wurtzite-structure GaN containing 16.7 at.% zinc and 16.7 at.% hafnium relative to total cations, (0001)-oriented film at 0% biaxial strain, single Ga₃₂Zn₈Hf₈N₄₈ special quasirandom structure, lowest unconstrained polarization-switching path found for 48 formula units by r2SCAN (remark: not checked against measurements) => switching barrier Eb 91.0 meV per formula unit
glassy InGaZnO₄, reaction Zn-O + HCl → Zn-Cl + H-O of one molecule with one Zn-O bond, lowest of all such bonds tested by r²SCAN+rVV10 (remark: this method missed its lab check on reaction energies; a learned potential made the glass; the search is unsure in glasses with a metal; the attacked bond doesn't fully break) => energy of reaction from the separated gas molecule and glass, negative when energetically favored -1.14 eV
reaction of SnCl₄ with HBr to form SnBrCl₃ and HCl in the gas phase by PBE0-D3(BJ)//ωB97X-D3(BJ) => ΔHr(T = 298 K) -15.6 kJ mol⁻¹
InSb (space group F-43m) doped with 4.5×10²⁰ cm⁻³ Ga occupying 3.12% of the In sublattice, periodic dopant array, charge state q = 0, cell fixed to the undoped r2SCAN+rVV10 lattice, no SOC by LAK on r²SCAN geometries (remark: not checked against measurements) => doping-induced valence band edge shift (aligned at the host cores) -0.006 eV, unfolded spectral weight of the valence band maximum 99 %, projection of the VBM state onto Ga 0.4 %, doping-induced conduction band edge shift (aligned at the host cores) -0.051 eV, Bloch character retained by the conduction band edge 98 %, atom-projected weight of Ga at the conduction band edge EC 2.6 %
amorphous Ga-Zn oxide (Ga:Zn = 1:5), H atom (neighbours Zn at 1.63 Å (which has 3 O), Zn at 1.85 Å (3 O); nearest O at 2.93 and 3.01 Å) at an O vacancy holding one H (charge +1; as H on metal; the missing O was bonded to 4 Zn; nearest metals Zn at 1.8 Å, Zn at 1.9 Å, Zn at 2.6 Å, Zn at 2.7 Å and Zn at 3.1 Å) by LAK on r²SCAN geometries (remark: such values missed their lab check, which had only other elements; a learned potential made the glass) => C_Q(²H) 0.059 MHz, asymmetry parameter of the nuclear quadrupole interaction 0.29
V_As–Cl complex near the interface of Al₂O₃ with As-terminated In₀.₅Ga₀.₅As(001), 1.1 Å inside the In₀.₅Ga₀.₅As from interface 1, where its top As-terminated (001) surface meets Al₂O₃ by r2SCAN (remark: one site in one model; one charge is only metastable; the glass itself may hold the carrier; the same calculation in HSE06 missed its lab check) => E(+2/+1) − EV, with EV of In₀.₅Ga₀.₅As 0.56 eV
vacant O site with F introduced at the defect near the boundary between GeO₂ and (001)-oriented Ge, at a depth of 0.4 Å in amorphous GeO₂ from interface 1 by r2SCAN (remark: one site in one model; not checked against measurements) => binding energy of F referenced to interstitial F (4.5 Å into the amorphous GeO₂), Fermi energy at the VBM of Ge, positive = bound 1.32 eV, F dissociation energy to an interstitial site 4.5 Å into a-GeO₂, EF at the germanium midgap (positive if bound) 1.06 eV, F binding energy (positive if bound) relative to interstitial F 4.5 Å into amorphous GeO₂, Fermi level at the CBM of Ge 0.82 eV
the aqueous cleavage of the Ge-Ge bond of Ge(OH)-Ge at a corner of a ten-atom cage cut from germanium and capped with H, as on a (111) face (a cluster model of germanium) by water, 3 further explicit waters, in pure water, associative path by r²SCAN-D4/SMD//B3LYP-D4 (remark: this method missed its lab check; ωB97M-V's barriers for Ge and SiGe are far above those from measured etch rates) => activation free energy at 25 °C (largest rise from the reactants or any earlier minimum) 129.0 kJ mol⁻¹, common logarithm of the transition-state theory (TST) rate per bond per second in pure water at 25 °C -9.8
4H-CSi (P6₃mc, hexagonal), complex of a S-for-C substitution and a Sc-for-Si substitution (S_{C}–Sc_{Si}), lowest-energy structure taken separately for each charge by HSE06 (remark: not checked against measurements) => E_f(strained) − E_f(unstrained) for q = +1 at EF = E_VBM, hydrostatic ΔV/V0 = -1.5% 393 meV, E_f(strained) − E_f(unstrained) for q = +1 at EF = E_VBM, hydrostatic ΔV/V0 = +1.5% -384 meV, ΔE_form (-2% biaxial strain, (001) plane, q = +1, EF at VBM) 1356 meV, ΔE_form (+2% biaxial strain, (001) plane, q = +1, EF at VBM) -1123 meV, strain-induced shift in formation energy for charge state q = +1 with EF at the valence band maximum, uniaxial stress along [100], ε = -1% 310 meV, strain-induced shift in formation energy for charge state q = +1 with EF at the valence band maximum, uniaxial stress along [100], ε = +1% -215 meV
reaction Ir(EtCp)(chd)* → Ir(cyclo[C(CHCH3)CHCHCHCH])(chd)* + H* on Ir(111) precovered with 5.6 CO per nm², 1.61 nm² cell, chd: 1,3-cyclohexadiene by harmonic transition-state theory on optB88-vdW//rev-vdW-DF2 (remark: the same calculation in rev-vdW-DF2 missed its lab check on clean surfaces' barriers; any barrier to entering the layer is left out; may be too fast, as any rise to the separated fragments isn't counted) => log10 of the reactive sticking coefficient at 300 °C, neglecting site blocking by the layer -0.5
aqueous cleavage of the Si-O bond of Si(OSiH3)2(SiH3)-OSiH3 (a cluster model of silicon's native oxide) by HF with H3O⁺, reactants plus 3 explicit H2O, preformed etchant complex conc. 1 M, associative mechanism by ωB97M-V/SMD//B3LYP-D4 (remark: this method missed its lab check) => Eel(reactant complex) − Eel(separated reactants) -35.3 kJ mol⁻¹
α-quartz SiO2 (P3221), Ga on Si's site next to Ge on Si's site, charge 0, spin 1/2, about C1 symmetry, nucleus: O with 1 Si at 1.62 Å and 1 Ge at 1.71 Å, 2.8 Å from the atom with the most spin by r²SCAN on HSE06 geometries (remark: HSE06, which gave the structure, may spread the hole too far; in a test radical the isotropic part was over 25% off the all-electron value) => isotropic part of the ¹⁷O hyperfine tensor -1.10 MHz, A_dip(¹⁷O) (A∥ = A_iso + 2A_dip) -8.07 MHz